Calculated properties

GGA-PBEsol run on ScTi in No. 164, 4 + 4 superlattice finished: enthalpy of formation = 0.07 eV/atom
HSE run on Mo3Rh in No. 223 finished: enthalpy of formation = 0.06 eV/atom
r2SCAN+SOC run on BaCaCu in No. 129, on the lattice of BaCaZn finished: average DOS within approximately ±0.2 eV of the Fermi level = 0.952 states/eV per atom
GGA-PBEsol run on In3Zn in No. 221 finished: enthalpy of formation = 0.09 eV/atom
GGA-PBEsol run on CaAl2B2O7 in No. 155, at 4 GPa finished: lowest optical phonon frequency at Γ (imaginary shown as negative) = -52.05 1/cm, one-third of the trace of the high-frequency dielectric tensor = 2.548, directionally averaged long-wavelength refractive index = 1.596, birefringence n_∥ − n_⊥ relative to the optic axis = -0.078
rVV10 run on Ir2SnGeSe8 in No. 2 finished: calculated band-gap energy = 0.00 eV
LDA run on Lu2TaNbSe8 in No. 5 (remark: doubtful: it includes the strain energy of another functional's geometry) finished: excess enthalpy over a mechanical mixture of C2/c LuNbSe4 and C2/c LuTaSe4 = -0.169 meV per atom
HSE run on Ag2HgGeS2TeSe in P1 finished: calculated min. direct gap = 0.758 eV
HSE run on MnPtNi4 in No. 65, +1.5% uniaxial strain along [100], other dimensions held finished: magnetic moment = 1.34 Bohr magnetons per atom
GGA-PBEsol run on Cs2BaCaZnSe4 in No. 8 (remark: without LO-TO splitting) finished: ω_max(Γ) = 260 1/cm
optB88-vdW run on RbIrS2 in No. 166 finished: bulk elastic modulus = 75 GPa
r²SCAN run on barium metatantalate (BaTa2O6) in No. 162 finished: calculated min. direct gap = 4.984 eV [measured: BaTa2O6 (tetragonal, P4/mbm): band gap = 3.8 eV]